First-principles data

Formula, Symmetry, System, Functional, Remark, Result
9R perovskite BaSiO3, -, "+1.5% biaxial strain in (0001), no Poisson relaxation", PBEsol, -, electron effective mass m* 0.40 mₑ
tetragonal intermetallic Fe3SnCd2, "P4/mmm, no. 123", in the Fe3GaCd2 lattice, r2SCAN, -, net magnetic moment μ 1.33 Bohr magnetons per atom
orthorhombic barium aluminum oxide Ba2Al2O5, "Immm, no. 71", -, HSE06, -, E_form -2.78 eV/atom
monoclinic intermetallic Mn3Pt5, "P2/m, no. 10", (001) in-plane biaxial strain of -0.5%, PBEsol, -, average DOS within approximately ±0.4 eV of the Fermi level 0.683 states/eV per atom; maximum local spin moment 3.588 μ_B; E(ε) − E(0) 0.860 meV/atom; avg. in-plane stress (+ = tension) -1.988 GPa
CSe2, P42/mnm, at 4 GPa, optB88-vdW, -, C11 28.99 GPa; C12 30.48 GPa; C13 22.24 GPa; C33 37.50 GPa; C44 10.19 GPa
tetragonal ZrGeO4, "P4/nbm, no. 125", (001) in-plane biaxial strain of +2%, evGW0@r²SCAN, -, calculated minimum direct band gap 5.326 eV
tetragonal lithium germanide Li8Ge, "I4/mmm, no. 139", -, PBEsol, -, lattice constant a 8.469 Å; cell parameter along the c axis 4.428 Å; theoretical density 1.340 g/cm^3
tetragonal intermetallic MgZr2ScRu2, "P4mm, no. 99", -, vdW-DF, doubtful: it includes the strain energy of another functional's geometry, relative energy vs. I4mm ordering -4.191 meV/atom
HfPtNi4, F-43m, -, PBEsol, -, average DOS within approximately ±0.2 eV of the Fermi level 0.999 states/eV per atom
tetragonal InB3P4, "P-4m2, no. 115", -, PBEsol, -, cell volume per atom 14.3 A^3/atom
cubic magnesium gold antimonide MgAuSb, "F-43m, no. 216", (001) in-plane biaxial strain of +1%, r2SCAN, -, average DOS within approximately ±0.2 eV of the Fermi level 0.140 states/eV per atom; E(ε) − E(0) 1.285 meV/atom; avg. in-plane stress (+ = tension) 0.864 GPa
tetragonal manganese tin germanide MnSnGe, "I4mm, no. 107", "spin spiral, turn angle 90°", LDA, -, calculated band-gap energy 0.00 eV
trigonal CaPdPO6, "P312, no. 149", (0001) in-plane biaxial strain of -2.4%, HSE06, -, calculated band-gap energy 0.00 eV
cubic hafnium gallium oxide Hf4GaO8, "F-43m, no. 216", -, r²SCAN+SOC, -, average DOS within approximately ±0.4 eV of the Fermi level 0.229 states/eV per atom
tetragonal scandium rhodium copper boride Sc2Rh4Cu2B, "I4/mmm, no. 139", -, HSE06, -, average DOS within approximately ±0.2 eV of the Fermi level 0.180 states/eV per atom
rhombohedral Sn2PSe2, "R-3m, no. 166", -, RPA@r²SCAN, doubtful: it includes the strain energy of another functional's geometry, E_form -0.26 eV/atom
rhombohedral bismuth cesium selenide BiCsSe2, "R-3m, no. 166", -, PBEsol, -, C33 63.34 GPa; C44 23.19 GPa; Poisson's ratio νH in the Hill approximation 0.268; vL (polycrystal) 3.101 km s⁻¹; isotropic aggregate VS 1.746 km s⁻¹; ΘD (elastic) 180.3 K
orthorhombic intermetallic CaPd6Bi, "Cmmm, no. 65", ordered Cmmm structure, PBEsol, -, cell volume per atom 16.6 A^3/atom
trigonal InGeP, "P3m1, no. 156", (0001) in-plane biaxial strain of -1.5%, PBEsol+D3(BJ), -, E(ε) − E(0) 5.300 meV/atom; avg. in-plane stress (+ = tension) -2.368 GPa
triclinic C2Cl16Si6, "P-1, no. 2", at 4.5 GPa, HSE06+D3, -, cell volume per atom 20.6 A^3/atom
NaLiSn4Cl10, I422, at 2 GPa, r2SCAN, -, volumetric change -8.743 %
RuGe2, I4/mcm, -, r²SCAN+SOC, -, cell volume per atom 15.5 A^3/atom
monoclinic Sn3PtSSe7, "Cm, no. 8", -, HSE06, -, calculated band-gap energy 1.15 eV
BaMg3O4, Cmmm, -, HSE06, -, calculated band-gap energy 3.65 eV
tetragonal intermetallic Fe4Ir2GaSn, "P-4m2, no. 115", -, HSEsol, -, average DOS within approximately ±0.2 eV of the Fermi level 0.283 states/eV per atom; spin polarization near the Fermi level 5.79 %; maximum local spin moment 3.348 μ_B
monoclinic potassium gold cadmium sulfide KAuCdS2, "P2/c, no. 13", -, AM05, -, electron effective mass m* 0.42 mₑ
rhombohedral intermetallic W4Cr9, "R-3m, no. 166", -, PBEsol, -, C33 474.5 GPa; C44 95.81 GPa; Poisson's ratio νH in the Hill approximation 0.350; vL (polycrystal) 5.923 km s⁻¹; isotropic aggregate VS 2.847 km s⁻¹; ΘD (elastic) 408.6 K
Ge2Bi2S5, -, "nanosheet, in the Ge2Bi2Se5 lattice", GW (G0W0 from r²SCAN), -, calculated band-gap energy 0.75 eV
VHg, P21/m, -, r2SCAN, -, E_form 0.27 eV/atom
HfPt2Se4Te2, Cm, -, HSE06+D3(BJ), -, calculated minimum direct band gap 0.781 eV
monoclinic strontium tantalum hydride SrTaH7, "P21/m, no. 11", at 6 GPa, PET-OMat-S (machine-learned potential), -, cell volume per atom 8.9 A^3/atom
hexagonal intermetallic CoPtFe6, "P-6m2, no. 187", -, r²SCAN+rVV10, not the ground state, E_form 0.00 eV/atom